First-principles data

We ran HSE06 on r2SCAN geometries on an In atom (bonded to 5 O; 3.42 Å from the defect) at an O vacancy (charge +2; the missing O was bonded to 3 In; nearest metals In at 2.0 Å, In at 2.5 Å, In at 3.4 Å, In at 3.5 Å and In at 3.7 Å) in non-crystalline In-Zn oxide of metal composition In:Zn = 2:1 (remark: such values missed their lab check, which had only other elements; a learned potential made the glass) and found that its QCC C_Q for In-115 is 151 MHz.
When an O atom (bonded to S, and to Ti of the surface) of intact adsorbed SOCl2 on clean TiN(100) surface (coverage 0.86 × 10¹⁴ cm⁻²) is calculated with RPBE ΔSCF on r2SCAN+rVV10 geometries (remark: not checked against measurements; partly dissociated, with a bond stretched by over 18%; at best metastable, as a reacted form is lower), the ΔBE(O 1s) vs. O bonded to S in SOCl2(g) (adsorbate-free surface work function Φ added) is -5.27 eV.